Task: estimate the rev-vdW-DF2 result for the reaction ScCl3* + AlH2* → AlH2Cl* + ScCl2* on Al/Sc-terminated Al3Sc(111) (remark: the saddle is only one stage's, and another may be higher; DFT didn't follow the whole path).
Answer: Sc-Cl bond length in the transition state (breaking bond) 2.62 Å, Cl-Al separation at the saddle point for the nascent bond 2.94 Å, magnitude of the TS imaginary frequency with the slab atoms held fixed 83 cm⁻¹, total net Bader charge of the adsorbed species in the TS geometry -0.52 e and ΔE_ZPE‡ for the forward reaction 0.00 eV